DFT results

optB86b-vdW run on stack of 5 WS₂ monolayers in AbA/BcB/AbA/BaB/CbC order from the bottom, stacking listed bottom to top, anions in uppercase (remark: not checked against measurements; this method probably binds layers somewhat too strongly) finished: binding energy per pair of adjacent layers = 25.18 meV Å⁻²
r2SCAN+rVV10//rev-vdW-DF2 run on reaction Ni(iPr-dad)2* → Ni(iPr-dad)* + iPr-dad* on Al/Ni-terminated NiAl(110) precovered with 12.2 Al per nm², 1.64 nm² cell, iPr-dad: 1,4-diisopropyl-1,4-diazabutadiene (remark: the same calculation in rev-vdW-DF2 missed its lab check on clean surfaces' barriers; the barrier may be too high, as the path starts above the reactants' lowest state; no saddle was found on the path; it binds differently on the clean surface; the clean surface's value is doubtful) finished: gas-referenced peak energy of the proposed pathway relative to that on the bare surface = 0.95 eV
B2GP-PLYP-D3(BJ)//ωB97X-D3(BJ) run on the gas-phase dissociation Nb(iPr)Cl4 → Nb(iPr)Cl3 + Cl (remark: not checked against measurements) finished: bond dissociation energy at 0 K = 3.26 eV
ωB97M-V with measured sublimation enthalpies run on the reaction Ir(hfac)(CO)2(g) + 8 O3(g) + 5/2 H2(g) → Ir(s) + 5 CO2(g) + 2 CO(g) + 8 O2(g) + 6 HF(g), hfac: hexafluoroacetylacetonate (remark: this method missed its lab check) finished: reaction enthalpy at 298 K = -34.65 eV
r2SCAN on HSE06 geometries run on diamond cubic Si, substitutional zinc atom paired with a substitutional sulfur atom (Zn_Si–S_Si), charge +1, spin 1/2, about Cs symmetry, nucleus: Si with 4 Si at 2.35 to 2.36 Å, 3.81 Å from the atom with the most spin, mean of 2 alike, the higher in isotropic coupling's size of 2 such (remark: probably depends on the cell's size; the isotropic part lacks core polarization) finished: ²⁹Si isotropic hf coupling (Axx + Ayy + Azz)/3 = -7.10 MHz, ²⁹Si dipolar hyperfine coupling T (A∥ = a_iso + 2T) = -2.77 MHz
HSE06-D3(BJ)//r2SCAN+rVV10 run on (110) ZnF₂ with one additional ZnF₂ unit, reaction Zn(OCH3)* + F* → ZnF(OCH3)(g) at the added Zn atom (originally bonded to 5 F), surface area of 1.65 nm² per cell (remark: not checked against measurements) finished: ΔE_des of the etch product = 2.44 eV
r2SCAN+rVV10 run on dried amorphous SiO₂ surface with strained, exposed Si and a free OH density of 1.4 nm⁻², Zr atom (bonded to 4 N, and to O of the surface) of intact adsorbed Zr(NMe2)4, surface coverage 0.69 nm⁻² (remark: one small patch, and a learned potential made the glass; the surface is metastable, as it has a lower form) finished: minimum Zr–N bond length = 2.03 Å, max. Zr-N bond distance = 2.41 Å, length of the Zr-O bond to the substrate = 2.07 Å, vertical position with respect to the top non-H surface atom prior to adsorption = 1.3 Å
r2SCAN meta-GGA run on InGaZnO₄ (amorphous), O atom (bonded to 3 In and 1 Ga; 3.32 Å from the defect) at an O vacancy holding one H (charge -1; as H on metal; the missing O was bonded to 3 In and 1 Zn; nearest metals In at 1.7 Å, Zn at 1.7 Å, In at 2.1 Å, In at 2.5 Å and Ga at 3.6 Å) (remark: such values missed their lab check; a learned potential made the glass; it may ionize in a larger cell; metals trap two of the electrons, and in HSE06 such forms are almost never as stable as charge +1) finished: electric quadrupole coupling constant C_Q of the O-17 nucleus = 2.01 MHz, electric-field-gradient (EFG) asymmetry η = 0.84
r2SCAN ΔSCF on HSE06 geometries run on Si₄O₅N₂ on (001)-oriented Si, O atom (bonded to 2 Si at 1.62 to 1.64 Å with an angle of 136°; 2.7 Å from the defect's centre; 0.1 Å into the Si from the interface) at interstitial O (charge 0; 0.5 Å into the Si from the interface) in a stack (remark: atoms' shifts narrowly missed their lab check; one small model of the interface; includes this model's interface dipole) finished: O 1s binding energy shift relative to the average inside the defect-free amorphous Si₄O₅N₂ = -0.85 eV
rev-vdW-DF2//r2SCAN+rVV10 run on germanium (100) surface in the 2×1 reconstruction with one chlorine atom at each end of every dimer, etch step (*Ge)2GeCl2 + HF(g) → (*Ge)GeCl2F + *GeH (HF breaking the Ge-Ge back bond; once the site has reacted with 1 Cl2), simulation cell of 1.28 nm² (remark: not checked against measurements; includes the strain of a crowded layer) finished: adsorption energy of the pre-reaction complex (negative if exothermic) = -0.29 eV, product energy minus the sum of the isolated reactant energies = -0.51 eV
PBEsol on HSE06 geometries run on alpha-GaN, magnesium at the gallium position paired with iron at the gallium position (Mg_Ga–Fe_Ga), charge 0, spin 2, about Cs symmetry, nucleus: Ga with 4 N at 1.94 to 1.99 Å, 3.18 Å from the atom with the most spin, mean of 2 alike (remark: the isotropic part lacks core polarization) finished: Fermi contact term for ⁶⁹Ga = 11.6 MHz, ⁶⁹Ga anisotropic hyperfine parameter b (A∥ = a + 2b) = 1.15 MHz
r2SCAN meta-GGA run on amorphous indium gallium zinc oxide with an atomic ratio of In:Ga:Zn = 3:2:1, In atom (bonded to 6 O; 3.97 Å from the defect) at an O vacancy (charge 0; the missing O was bonded to 1 In and 2 Ga; nearest metals In at 1.7 Å, Ga at 1.8 Å, Ga at 2.6 Å, Ga at 3.1 Å and In at 3.8 Å) (remark: not checked against measurements; a learned potential made the glass; with the core hole its sign may differ) finished: initial-state In 1s core-level binding energy shift relative to the In average in the defect-free film = 0.06 eV, defect-induced initial-state shift in the In 1s binding energy of the same atom = 0.15 eV
r2SCAN+rVV10 on rev-vdW-DF2 geometries run on bare (111)-oriented nickel surface, ordered monolayer of the carboxylic acid C12H24O2 (R-COOH → RCOO* + ½ H2, R = undecyl), molecular coverage 5.5 nm⁻², 2 per periodic cell (remark: not checked against measurements) finished: grafting energy per molecule from the vapour onto the ungrafted surface (favourable when negative) = -2.02 eV, Φ_bare = 5.02 eV
TASK on r2SCAN+rVV10 geometries run on 2H-MoTe₂ (P63/mmc) with a substitutional P_Te density of 4.1×10²⁰ cm⁻³ (1.56% of the Te sublattice), layered bulk, periodic dopants (q = 0), undoped r2SCAN+rVV10 cell, w/o SOC (remark: not checked against measurements; its carriers are neither clearly free nor bound; the valence band edge is ill-defined) finished: doping-induced valence-band-edge shift ΔEv for the lowest split component (minority spin) = -0.187 eV, spectral weight of the lowest sublevel of the split VB edge for minority spin = 48 %, change in energy with doping of the next-to-lowest level split from the top of the valence band, for minority spin = 0.272 eV, spectral weight of the second-lowest minority-spin level derived from the valence-band edge = 50 %
r2SCAN meta-GGA run on Ru (P63/mmc), Mg-O pair (Mg on Ru's site and interstitial O), 96-site supercell, 1.79 Å apart, sharing no host neighbours, O beside 3 Ru (remark: not checked against measurements) finished: E_bind (> 0 attractive, < 0 repulsive) = 1.118 eV
HSE06 hybrid DFT run on MgAl₂O₄ spinel (Fd3̄m), antimony at the magnesium position (Sb_Mg), Δμi = 0 for all elements, relative to the elemental phases (remark: not checked against measurements) finished: E_form at the VBM (q = -1) = 14.79 eV
HSE06 ΔSCF on r2SCAN+rVV10 geometries run on hydroxylated anatase TiO₂(001) at a terminal OH coverage of 4.7 nm⁻², surface Ti atom (bonded to 6 O; 1.5 Å below the adsorbate-free surface's top heavy atom) beside the adsorbed product of the step O-H* + Ti(OMe)4 → O-Ti(OMe)3* + MeOH, surface coverage 0.78 nm⁻² (remark: its lab check passed, but had no case like this; the real surface's full reconstruction is left out; its calibration, in a metal, may not carry over; the product may have lower forms; less sure, as electrons probably drifted into a level that the hole pulls down; less sure for a transition metal in a compound) finished: Ti 2p3/2 BE (vs. E_vac of the adsorbate-free surface, one-point calibration to experiment) = 463.85 eV
harmonic transition-state theory on RPBE//rev-vdW-DF2 run on the reaction Mo((CH3)3CN)2Cl2* → Mo((CH3)3CN)2Cl* + Cl* on Mo(110) precovered with 14.3 Zn per nm², 1.75 nm² cell (remark: an adsorbed state may be short-lived; may be too fast, as any rise to the separated fragments isn't counted; the reactant is unbound in this method, so this means little) finished: log10(k1/s⁻¹), forward step, T = 200 °C = 12.6, log10(k1/s⁻¹), forward step, T = 300 °C = 12.6, log10(k1/s⁻¹), forward step, T = 400 °C = 12.6
rev-vdW-DF2 run on solid Er(C5H4SiMe3)3 (C5H4SiMe3 has SMILES C[Si](C)(C)c1cc[cH-]c1), molecular crystal, space group Pbca, 8 formula units per primitive cell, an ordered model of a disordered crystal (remark: this method missed its lab check on differences between like compounds; this functional's sublimation energies depend on the pseudopotentials) finished: electronic sublimation energy (no vibrational corrections) = 156.7 kJ mol⁻¹, ΔH_sub(298 K) estimated as ΔE_static − 2RT = 151.7 kJ mol⁻¹, static sublimation energy without molecular relaxation = 165.2 kJ mol⁻¹, energy change on relaxing an isolated molecule from its crystal geometry = -8.5 kJ mol⁻¹
r2SCAN ΔSCF run on amorphous In2O3, In atom (neighbours O at 2.08, 2.10, 2.14 and 2.30 Å; H at 1.88 Å; nearest metal In at 3.29 Å; 1.88 Å from the defect) at an O vacancy holding two H (charge +2; as one H on metal and a hydroxyl; the missing O was bonded to 3 In; nearest metals In at 2.2 Å, In at 2.3 Å, In at 2.4 Å, In at 3.2 Å and In at 3.2 Å) (remark: not checked against measurements; a learned potential made the glass; without the cell's charged background, about 0.2 eV higher per unit of positive charge) finished: EB(In 3d) − ⟨EB(In 3d, defect-free film)⟩ = 0.37 eV
LAK on r2SCAN geometries run on amorphous indium gallium zinc oxide with an atomic ratio of In:Ga:Zn = 2:1:2, H atom (neighbours Ga at 1.60 Å (which has 3 O), In at 2.17 Å (4 O); nearest O at 2.74 and 2.76 Å) at an O vacancy holding two H (charge +2; as one H on metal and a hydroxyl; the missing O was bonded to 1 In, 1 Ga and 1 Zn; nearest metals Ga at 1.7 Å, In at 2.3 Å, Zn at 2.4 Å, In at 3.3 Å and Zn at 3.4 Å) (remark: such values missed their lab check, which had only other elements; a learned potential made the glass) finished: C_Q(²H) = 0.078 MHz, electric-field-gradient (EFG) asymmetry η = 0.12
ωB97X-D3(BJ) run on vapor-phase oxidative addition (OA) step Ru(C₆H₆) + HBr → RuH(C₆H₆)Br finished: Hirshfeld charge at the Ru center of the product = 0.30 e
HSE06 on r2SCAN geometries run on a-In-Ga-O (cation ratio In:Ga = 1:2), O atom (bonded to 1 In and 2 Ga at 1.87 to 2.11 Å), pristine, quenched model 7 (remark: such values missed their lab check; a learned potential made the glass) finished: electric quadrupole coupling constant C_Q of the O-17 nucleus = 5.43 MHz
PBEsol ΔSCF on r2SCAN+rVV10 geometries run on hydroxyl-terminated bixbyite Y₂O₃(111) with 3.1 bridging OH groups per square nanometer, surface Y atom (bonded to 5 O, and to O of the adsorbate; 1.5 Å below the adsorbate-free surface's top heavy atom; one of 2 alike) beside reacted acetic acid (split into C2H3O2 (on Y) and H (on O)), surface coverage 0.52 nm⁻² (remark: its lab check passed, but had no case like this; its calibration, in a metal, may not carry over; other products may be lower; less sure for a transition metal in a compound) finished: Y 3d5/2 BE (vs. E_vac of the adsorbate-free surface, one-point calibration to experiment) = 160.37 eV
spin-polarized r2SCAN+rVV10 on geometries relaxed without spin run on a shorted capacitor of polar (Pca21) Hf0.5Zr0.5O2 (001) on Ti-ended TiN(111) and under Ir(111), 8 cation planes thick, ordered alloy, rock-salt TiN and fcc Ir strained to fit the film, abrupt single-domain model, polarization counted from cubic fluorite, polarized toward the top interface (remark: the same calculation in HSE06 missed its lab check; the top electrode is strained by up to 6.9%) finished: electron Schottky barrier height with polarization pointing away from the interface = 1.17 eV, n-type Schottky barrier with polarisation pointing towards the interface = 2.94 eV, φBp at the interface where P points from the electrode into the film = 3.49 eV, Schottky barrier for holes ΦBp (P toward the contact) = 1.72 eV
BEEF-vdW on rev-vdW-DF2 geometries run on bare α-Al2O3(0001), ordered monolayer of the carboxylic acid C7H5F9O2 (R-COOH → RCOO* + H*, R = 1H,1H,2H,2H-perfluorohexyl, H* on a surface anion), 3.41 molecules per nm², 2 per cell (remark: this kind of calculation missed its lab check; such changes were mostly too negative) finished: surface-dipole contribution to the work function change on coating (vacuum-level step, no band bending) = 0.98 eV
r2SCAN meta-GGA run on AlN in the zinc blende structure with beryllium occupying 18.8% of the cation sites and compensating vacancies at 6.25% of the nitrogen sites, σ = 0, single SQS configuration, Al₃₉Be₉N₄₅ (remark: not checked against measurements) finished: cell length a = 4.335 Å
LC-ωPBE-D3(BJ)/SMD//B3LYP-D4 with no outer waters run on aqueous conversion of [Mo(C2O4)(OH)2(H2O)2] (distorted octahedral, triplet, ligand bound by 2 carboxyl O) to [MoO(C2O4)(H2O)2] (square pyramidal, singlet, ligand bound by 2 carboxyl O), balanced by liquid water; ligand, in any protonation state: oxalate (remark: not checked against measurements) finished: standard Gibbs energy difference (products − reactants) at 25 °C = 16.4 kJ mol⁻¹
r2SCAN meta-GGA run on alpha-SnO (P4/nmm), F on O's site next to interstitial H, charge 0, C2 but nearly C2v symmetry, atom: the defect's H, with 2 Sn and 1 F as neighbours finished: on-site force constant along the stiffest axis (all other atoms fixed) = 7.45 eV/Å², on-site IFC (intermediate axis, other atoms fixed) = 2.29 eV/Å², smallest eigenvalue of the on-site force-constant matrix with all other atoms held fixed = 1.40 eV/Å², harmonic zero-point energy difference (H minus D) = 51 meV
r2SCAN meta-GGA run on a-In-Ga-O (cation ratio In:Ga = 2:1), Ga atom (bonded to 5 O; 3.13 Å from the defect) at interstitial H (charge +1; as a hydroxyl; nearest metals Ga at 2.5 Å, In at 2.7 Å, In at 2.8 Å, Ga at 3.1 Å and In at 3.1 Å) (remark: such values missed their lab check; a learned potential made the glass; includes a lasting rearrangement of the glass) finished: ⁷¹Ga quadrupole coupling constant (C_Q) = 12.4 MHz, electric-field-gradient (EFG) asymmetry η = 0.59
optB88-vdW//rev-vdW-DF2 run on the reaction Al(CH3)2Cl* → Al(CH3)2* + Cl* on Al-terminated γ-TiAl(110) precovered with 3.7 CH3CH(CH3)O per nm², 1.37 nm² cell (remark: the same calculation in rev-vdW-DF2 missed its lab check on clean surfaces' barriers; the layer rearranges into a higher form than its reference, and a lower one may exist; the search may have missed a lower arrangement of the layer; any barrier to entering the layer is left out; no saddle, as the path falls straight to the products) finished: peak energy of the proposed reaction pathway with respect to the gaseous reactant = -0.40 eV
PBE0-D3(BJ)/SMD//B3LYP-D4 run on hafnium–oxygen bond rupture by the combined action of HF and H₃O⁺ in water for the Hf(OSiH₃)₂(OH)–OSiH₃ cluster representing hafnium silicate, pathway with the new ligand coordinating to the metal first, 3 additional explicit waters, preformed etchant complex at 1 mol/L (remark: this method missed its lab check; includes the metal's uptake of water; the metal may hold too few waters; forms with a further bridge, which can be much lower, were left out) finished: Gibbs free energy of the reactant complex relative to the separated reactants at 25 °C = -56.1 kJ mol⁻¹, Gibbs free energy of the first transition state (Hf-F bond formation and H transfer) relative to the separated reactants at 25 °C = -21.0 kJ mol⁻¹, relative Gibbs energy of intermediate 1 (bond intact, new group other than H2O on the metal center, 25 °C, separated reactants = 0) = -68.2 kJ mol⁻¹, ΔG(IM2) relative to isolated reactants (bond unbroken, new metal-bound group other than H₂O, T = 25 °C) = -75.2 kJ mol⁻¹, TS3 free energy vs. free reactants (Hf-O bond rupture, 25 °C) = -45.2 kJ mol⁻¹, Gibbs free energy change from the separated reactants to the product complex at 25 °C = -76.0 kJ mol⁻¹